Relaxed structures from a DFT study of the aqueous equilibrium [Sn(C3H3O4)(H2O)3]⁺ ⇌ [Sn(C3H2O4)(H2O)2] + H2O + H⁺; ligand, in any protonation state: malonate

They can include metastable forms and fragments. Learned potentials proposed many of the starting structures.

A dissolved species (3 C, 11 H, 8 O and 1 Sn atoms, charge +1, singlet), relaxed in B3LYP-D4 in a continuum of water:
23
pbc="F F F"
Sn 0.713 -2.002 -0.506
O 0.751 0.074 0.22
C 0.249 0.615 1.274
O 0.264 0.107 2.407
C -0.37 1.987 1.062
C -1.267 2.067 -0.149
O -1.862 1.123 -0.651
O -1.387 3.304 -0.613
H -0.97 2.275 1.939
H 0.437 2.73 0.963
O -1.665 -1.542 0.173
O 1.186 -2.334 1.894
O 3.117 -1.248 -0.758
O -0.039 -0.487 -2.46
H -2.018 3.323 -1.36
H -1.878 -0.624 -0.114
H -2.294 -2.119 -0.289
H 0.852 -1.481 2.29
H 0.66 -3.048 2.29
H 3.537 -1.569 -1.573
H 3.195 -0.28 -0.794
H -0.5 -0.99 -3.151
H -0.71 0.118 -2.092

A dissolved species (3 C, 9 H, 7 O and 1 Sn atoms, charge +1, singlet), relaxed in B3LYP-D4 in a continuum of water:
20
pbc="F F F"
Sn 2.114 -0.749 -0.701
O -1.631 -0.799 1.282
C -2.511 -0.796 0.434
O -3.739 -1.23 0.689
C -2.368 -0.303 -0.986
C -0.955 0.162 -1.29
O -0.067 -0.761 -1.353
O -0.719 1.38 -1.432
H -3.094 0.51 -1.139
H -2.645 -1.131 -1.658
O 1.03 -0.215 1.266
O 1.869 1.439 -1.292
O 3.864 0.506 0.705
H -3.806 -1.524 1.618
H 0.064 -0.445 1.296
H 1.436 -0.557 2.08
H 0.874 1.604 -1.382
H 2.227 2.093 -0.666
H 3.495 0.908 1.509
H 4.563 -0.092 1.019

A dissolved species (3 C, 7 H, 6 O and 1 Sn atoms, charge +1, singlet), relaxed in B3LYP-D4 in a continuum of water:
17
pbc="F F F"
Sn 1.478 -0.806 -2.165
O 0.854 -1.063 -0.069
C 1.296 -0.036 0.582
O 2.179 0.705 0.124
C 0.585 0.28 1.879
C -0.728 0.978 1.585
O -1.114 1.285 0.468
O -1.489 1.276 2.631
H 0.371 -0.639 2.445
H 1.195 0.944 2.51
O -0.342 -2.245 -2.382
O -0.085 0.89 -2.061
H -1.098 0.987 3.475
H -0.665 -2.387 -3.289
H -1.125 -2.028 -1.845
H -0.508 1.031 -1.174
H -0.805 0.828 -2.712

A dissolved species (3 C, 11 H, 8 O and 1 Sn atoms, charge +1, singlet), relaxed in B3LYP-D4 in a continuum of water:
23
pbc="F F F"
Sn 0.154 -1.242 -1.558
O -1.179 -0.442 0.076
C -1.143 0.677 0.699
O -0.703 1.743 0.222
C -1.643 0.647 2.133
C -0.623 0.023 3.056
O 0.475 -0.393 2.72
O -1.047 -0.021 4.314
H -1.858 1.661 2.498
H -2.57 0.056 2.205
O -1.922 -0.369 -2.881
O 0.605 0.98 -1.886
O 2.684 -0.912 -2.566
O 1.715 -1.012 0.307
H -2.019 0.595 -2.81
H 1.556 1.172 -1.822
H 2.665 -0.841 -3.534
H 1.285 -0.738 1.151
H 3.207 -1.711 -2.391
H -1.845 -0.541 -3.834
H 0.148 1.455 -1.119
H 2.419 -0.363 0.14
H -0.361 -0.423 4.884

A dissolved species with 12 outer waters (3 C, 35 H, 20 O and 1 Sn atoms, charge +1, singlet), relaxed in B3LYP-D4 in a continuum of water:
59
pbc="F F F"
Sn -1.091 -1.155 -1.72
O -2.591 -0.665 -0.015
C -2.557 0.249 0.865
O -2.053 1.39 0.682
C -3.121 -0.074 2.238
C -2.011 -0.441 3.203
O -0.97 -0.998 2.846
O -2.275 -0.136 4.444
H -3.678 0.783 2.636
H -3.797 -0.941 2.181
O -2.531 0.299 -2.962
O -0.194 0.883 -1.112
O 1.463 -1.048 -2.65
O 0.265 -1.735 0.451
H -2.734 1.169 -2.527
H 0.644 0.791 -0.575
H 1.468 -0.439 -3.424
H -0.279 -1.56 1.251
H 1.543 -1.972 -2.997
H -2.121 0.518 -3.844
H -0.862 1.251 -0.466
H 0.958 -1.04 0.475
H -1.526 -0.407 5.101
O -0.332 2.537 2.596
H 0.378 1.887 2.707
H -0.951 2.122 1.958
O 1.28 1.301 5.664
H 1.49 0.973 4.758
H 2.123 1.282 6.143
O 3.712 -0.813 -1.085
H 2.96 -0.887 -1.725
H 4.398 -0.315 -1.552
O -1.328 0.765 -5.323
H -0.359 0.831 -5.149
H -1.566 1.601 -5.752
O 1.553 -3.714 -3.166
H 1.424 -3.948 -2.212
H 2.422 -4.072 -3.4
O 1.062 -4.198 -0.508
H 0.817 -3.341 -0.088
H 1.833 -4.513 -0.011
O 1.939 0.566 0.438
H 2.737 0.128 0.057
H 1.958 0.486 1.418
O -2.931 2.714 -1.737
H -2.718 2.403 -0.835
H -2.074 3.042 -2.088
O 1.603 0.109 3.173
H 0.752 -0.382 3.145
H 2.275 -0.563 3.366
O 1.36 0.848 -4.672
H 1.981 0.742 -5.41
H 1.578 1.71 -4.28
O -0.5 -0.661 6.214
H -0.046 -1.509 6.086
H 0.201 0.035 6.097
O -0.336 3.081 -2.841
H -0.497 2.762 -3.742
H -0.148 2.267 -2.324

A dissolved species with 12 outer waters (3 C, 33 H, 19 O and 1 Sn atoms, charge +1, singlet), relaxed in B3LYP-D4 in a continuum of water:
56
pbc="F F F"
Sn 1.814 -1.484 -2.185
O -2.06 -0.775 -0.435
C -2.971 -0.642 -1.255
O -4.236 -0.652 -0.929
C -2.738 -0.456 -2.738
C -1.265 -0.29 -3.073
O -0.54 -1.332 -3.061
O -0.825 0.865 -3.314
H -3.321 0.412 -3.074
H -3.14 -1.349 -3.242
O 0.64 -0.71 -0.392
O 1.766 0.613 -3.003
O 3.611 -0.477 -1
H -4.403 -0.799 0.075
H -0.341 -0.831 -0.453
H 0.935 -1.016 0.528
H 0.806 0.848 -3.192
H 2.131 1.293 -2.364
H 3.447 0.477 -0.806
H 3.806 -0.95 -0.143
O 3.98 -1.943 1.202
H 3.075 -1.852 1.593
H 4.587 -1.603 1.877
O 4.165 4.451 -1.481
H 3.591 5.22 -1.624
H 4.72 4.702 -0.725
O 0.33 2.06 0.197
H -0.351 2.399 -0.436
H 0.419 1.109 -0.023
O 1.43 -1.443 1.987
H 1.497 -0.65 2.585
H 0.768 -2.033 2.414
O -4.782 -0.973 1.576
H -5.138 -1.858 1.75
H -3.907 -0.941 2.039
O -0.801 1.71 2.71
H -1.317 0.876 2.614
H -0.464 1.898 1.802
O -1.322 -3.666 -1.763
H -1.605 -3.344 -0.894
H -1.101 -2.845 -2.257
O -0.627 -2.861 3.194
H -0.876 -3.73 2.839
H -0.532 -2.998 4.15
O 1.534 0.694 3.646
H 0.69 1.139 3.366
H 2.238 1.323 3.426
O 2.774 2.12 -1.062
H 1.959 2.303 -0.538
H 3.25 2.976 -1.186
O -2.182 -0.693 2.32
H -2.08 -0.75 1.344
H -1.684 -1.463 2.673
O -1.527 2.919 -1.636
H -2.435 2.797 -1.321
H -1.391 2.205 -2.304
